Calculated properties

Q: What does harmonic transition-state theory on rev-vdW-DF2 give for SiH2I2(ads) → SiHI2(ads) + H(ads) on Si-terminated PtSi(011), axes b < a < c, at an Si precoverage of 15.8 nm⁻² (simulation cell of 1.58 nm² in the surface plane) (remark: this method missed its lab check on clean surfaces' barriers; the search may have missed a lower arrangement of the layer)?
A: The 200 °C forward rate constant, log10(k/s⁻¹) is 8.3, the 300 °C forward rate constant, log10(k/s⁻¹) is 9.0, the 400 °C forward rate constant, log10(k/s⁻¹) is 9.6 and the log10 of the reaction probability per gas-surface collision at 300 °C is -2.6.

Q: What does r2SCAN meta-GGA give for an In atom (with a share of the trapped electrons; neighbours O at 2.16, 2.19, 2.27 and 2.32 Å; nearest metal In at 2.99 Å; 2.04 Å from the defect) at an O vacancy holding one H (charge -1; as H on metal; the missing O was bonded to 4 In; nearest metals In at 2.0 Å, In at 2.0 Å, In at 2.5 Å, In at 2.5 Å and Zn at 3.4 Å) in amorphous mixed oxide of indium, gallium and zinc in the atomic proportions 10:1:1 (remark: a learned potential made the glass; it may ionize in a larger cell; metals trap two of the electrons, and in HSE06 such forms are almost never as stable as charge +1)?
A: The number of s electrons gained within the atom's sphere on introducing the defect is 0.13.

Q: What does HSE06 ΔSCF on r²SCAN+rVV10 geometries give for a C atom (bonded to H and 2 C, and to Si of the surface) of intact adsorbed hexafluoroacetylacetone (enol) on bare (0001)-oriented β-Si3N4 surface (adsorbate coverage of 0.67 per nm²) (remark: its lab check passed, but had no case like this; the surface is metastable, as it has a lower form; at best metastable, as a reacted form is lower)?
A: The C 1s BE (vs. E_vac of the adsorbate-free surface, one-point calibration to experiment) is 290.90 eV.

Task: estimate the r2SCAN meta-GGA result for a Ga atom (bonded to 5 O; 3.85 Å from the defect) at an O vacancy holding one H (charge +1; as H on metal; the missing O was bonded to 1 In, 1 Ga and 2 Zn; nearest metals Zn at 1.9 Å, Zn at 1.9 Å, In at 2.2 Å, Ga at 2.5 Å and Ga at 3.6 Å) in amorphous mixed oxide of indium, gallium and zinc in the atomic proportions 1:4:1 (remark: such values missed their lab check; a learned potential made the glass; the sign means little, as η is near 1).
Answer: ⁷¹Ga QCC (C_Q) -8.6 MHz and η (EFG) 0.94

Task: estimate the HSE06 ΔSCF result for an N atom (bonded to 3 Si at 1.74 to 1.80 Å; 3.4 Å from the defect's centre; 2.5 Å into the amorphous Si3N4 from the interface) at an N vacancy (charge -1; 3.2 Å into the amorphous Si3N4 from the interface) in a stack of Si3N4 on Si(001) (remark: atoms' shifts narrowly missed their lab check; one small model of the interface).
Answer: EB − ⟨EB⟩ for N 1s (average taken inside the amorphous Si3N4 without the defect) -1.08 eV

Task: estimate the RPBE result for a dangling bond of O3≡Si• type near the SiO2/Si0.5Ge0.5(001) interface (Si0.5Ge0.5 strained to Si) (3.6 Å into the amorphous SiO2 from interface 2, total charge 0, reaction: Si-H + NH3 → Si-NH2 + H2) (remark: one path at one site in one model; the reactants have a lower arrangement; the products have a lower arrangement; not checked against measurements).
Answer: reaction energy, ΔE -0.33 eV

Q: What does r2SCAN meta-GGA give for Zr diffusion along the Cu(111)/Ta-terminated WC-type TaN(0001) coincidence interface (4:3 supercell match, relative rotation 30°, with the strain (-0.6% and -0.6%) applied to TaN) (remark: this method missed its lab check; an idealized interface)?
A: The Arrhenius activation energy for diffusion along [-101], including any point-defect formation term is 0.87 eV, the Arrhenius activation energy for diffusion along [1-21], including any point-defect formation term is 0.87 eV, the activation energy difference relative to bulk diffusion, along the easiest direction is -0.69 eV and the activation enthalpy of s·δ·Dgb relative to volume diffusion, lowest-energy direction is -0.95 eV.

Task: estimate the HSE06 hybrid DFT result for interstitial O near the a-ZrO2/a-Al2O3 interface (5.3 Å from interface 1 in a-ZrO2, bonded to 3 Zr for q = +2 and to 3 Zr for q = -2) (remark: one site in one model; the defect moves or rebonds away from this site; its depth differs with its charge; this method missed its lab check).
Answer: isotropic hyperfine coupling constant A_iso of the 17O nucleus with the most spin density, charge state +2 -44.7 MHz

Q: What does DD-PBE0 on HSE06 geometries give for a N self-interstitial complexed with a Si-for-Al substitution in AlN (charge -1, spin 1/2, about C1 symmetry, nucleus: Al with 4 N at 1.86 to 1.90 Å, 4.98 Å from the atom with the most spin) (remark: this charge is never the stable one; the isotropic part lacks core polarization)?
A: The isotropic hyperfine parameter a for ²⁷Al is 25.6 MHz and the ²⁷Al dipolar hyperfine coupling b (A∥ = a_iso + 2b) is 1.05 MHz.

Task: estimate the HSE06 hybrid DFT result for Y on In's site in zinc-blende InP [F-43m] (in its lowest form at each charge).
Answer: relaxation volume in charge state 0 11.2 Å^3, slope of the defect formation energy versus biaxial strain in the (001) plane (tensile positive) for charge state 0 -45 meV/% and dE_f/dε (uniaxial stress ∥ [110], tensile ε > 0, q = 0) -22 meV/%

Task: estimate the r2SCAN meta-GGA result for a Ga atom (bonded to 4 O; 3.49 Å from the defect) at an O vacancy with one H 2.6 Å away (charge -1; as H on metal; the missing O was bonded to 3 Ga; the metals nearest to the vacant site are Ga at 1.4 Å, Ga at 1.6 Å, Ga at 2.2 Å, Ga at 3.4 Å and Zn at 3.4 Å) in non-crystalline Ga-Zn oxide of metal composition Ga:Zn = 2:1 (remark: such values missed their lab check; a learned potential made the glass; metals trap two of the electrons; the sign means little, as η is near 1).
Answer: ⁷¹Ga QCC (C_Q) -26.4 MHz and η (EFG) 0.97

Task: estimate the r²SCAN+rVV10//rev-vdW-DF2 result for the elementary step CHCHCCHCHCHO* + * → CHCHCCHCHCO* + H* on Rh(100) (remark: the same calculation in rev-vdW-DF2 missed its lab check).
Answer: Ea from the adsorbed reactant 0.24 eV

Task: estimate the HISS result for a Ga vacancy with added 2 H near the interface of pseudomorphic Al0.25Ga0.75N on GaN(0001) (4.2 Å into the Al0.25Ga0.75N from interface 1, the Ga face, (0001), of GaN against Al0.25Ga0.75N) (remark: one site in one model; the same calculation in HSE06 missed its lab check).
Answer: 0/-1 trap level above the GaN valence band edge 1.63 eV

Task: estimate the rev-vdW-DF2 result for the reaction SiH2Cl2* → SiH2Cl* + Cl* on Si-terminated MnP-type RhSi(011) (axes b < a < c) precovered with 4.4 PF3 per nm² (simulation cell of 1.58 nm² in the surface plane) (remark: this method missed its lab check on clean surfaces' barriers).
Answer: Ea from the adsorbed reactant 1.44 eV, Ea,rev (from separately adsorbed products) 1.87 eV and apparent activation energy relative to the gas-phase reactant 1.13 eV

Q: What does rev-vdW-DF2 give for fluorine loss from adsorbed MoF3 (MoF3* → MoF2* + F*) on the Mo/Si-terminated (110) slab of tetragonal MoSi2 (remark: this method missed its lab check)?
A: The Ea from the adsorbed reactant is 0.72 eV.

Task: estimate the harmonic transition-state theory on rev-vdW-DF2 result for HCHO(ads) → HCO(ads) + H(ads) on acetylacetonate-covered Ir(111) (3.1 ligands/nm²) (1.61 nm² cell, acac: acetylacetonate) (remark: this method missed its lab check on clean surfaces' barriers; the layer rearranges into a lower form than its reference; the layer has a lower arrangement that the search missed; the layer rearranges into a higher form than its reference, and a lower one may exist; the search may have missed a lower arrangement of the layer; the saddle is mainly another motion than the bond's breaking).
Answer: log10 of the backward rate constant in site⁻¹ s⁻¹ at 300 °C and unit coverages 8.2

Task: estimate the rev-vdW-DF2//r²SCAN+rVV10 result for the reaction H* + H* → H2(g) (recombinative desorption; both atoms leave one Si atom) with both atoms from the first of two neighbouring top atoms that aren't dimerised (SiH-H and SiH-H) on Si(001)-(2×1)-H surface with the in-plane lattice strained −1.5% from its unstrained value (2.29 nm² slab cell) (remark: not checked against measurements).
Answer: surface reaction energy excluding product desorption 1.72 eV

Q: What does harmonic transition-state theory on RPBE//rev-vdW-DF2 give for fluorine-assisted abstraction NH3* + F* → NH2* + HF* on Mo(321) precovered with 10.8 F per nm² (simulation cell of 1.11 nm² in the surface plane)?
A: The log10 of the backward rate constant in site⁻¹ s⁻¹ at 300 °C and unit coverages is 6.7.

Task: estimate the optB88-vdW//rev-vdW-DF2 result for SiH3SiH2SiH2 adsorbed on Ni-terminated δ-Ni2Si(100) (axes b < a < c) precovered with 22.9 Ni per nm² (1.05 nm² cell) (remark: the same calculation in rev-vdW-DF2 missed its lab check on clean surfaces; an adsorbate has partly split).
Answer: coverage-induced change in adsorption energy from the clean surface (positive if weaker) 0.68 eV

Q: What does PBEsol on rescaled r²SCAN geometries give for an added argon atom in amorphous Ta36Si14N50 (in one cell, at the most stable site, with nearby atoms N 2.55, N 2.57, N 2.80, N 2.81, Si 2.82, N 2.85, Si 2.89, Ta 3.05, Ta 3.14, Ta 3.25, Ta 3.41, Ta 3.55, Ta 3.74, Ta 3.88 Å away, without zero-point energy) (remark: not checked against measurements; a learned potential made the glass)?
A: The solution energy of argon at the most stable site per atom, w.r.t. Ar gas is 2.87 eV.

Q: What does ωB97M-V/SMD//B3LYP-D4 give for the reaction H2O2 + Si(OH)3(SiH(SiH3)2) → H2O + Si(OH)3(OSiH(SiH3)2) in water (1 molar in pure water, molecules treated as undissociated, explicit solvent omitted) (remark: checked against only a few measurements)?
A: The Gibbs free energy change for the reaction at 25 °C is -519.7 kJ/mol and the reaction electronic energy is -538.6 kJ/mol.

Task: estimate the r²SCAN ΔSCF on r²SCAN+rVV10 geometries result for a C atom (bonded to 3 H and C) of intact adsorbed acetic acid on hydroxylated (0001) slab of hexagonal La2O3 (OH coverage: 10.0 nm⁻²) (adsorbate coverage of 0.83 per nm²) (remark: not checked against measurements; one of several forms of this termination; the surface is metastable, as it has a lower form; at best metastable, as a reacted form is lower; a bond of the surface opens).
Answer: initial-state C 1s binding energy shift with respect to C bound to 3 H and another C in gaseous AcOH -1.25 eV

Q: What does CCSD(T)//ωB97X-D3(BJ) give for the gas-phase dissociative electron attachment e⁻ + Si(nPr)(OMe)3 → Si(OMe)3⁻ + nPr (remark: not checked against measurements)?
A: The thermodynamic threshold (T = 0 K) is 2.60 eV.

Task: estimate the ωB97M-V/SMD//B3LYP-D4 result for the cleavage of the Si–N bond of the silicon nitride cluster model SiF3-N(SiH3)2 by HF in aqueous solution (6 extra explicit H2O, [etchant] = 1 M, associative pathway) (remark: this method missed its lab check).
Answer: electronic energy of the first intermediate (adduct) relative to the separated reactants -88.5 kJ/mol, electronic energy of the second transition state (formation of the Si–O bond) with respect to the isolated reactants -63.8 kJ/mol, E_elec rel. to isolated reactants (2nd intermediate, adduct) -81.0 kJ/mol, ΔE(TS3) vs. separated reactants (2 H transfers) -59.9 kJ/mol, electronic energy ΔE of the third reaction intermediate (adduct) measured from the separated reactants -116.7 kJ/mol and ΔE_elec of hydrogen-transfer TS4 relative to infinitely separated reactants -102.9 kJ/mol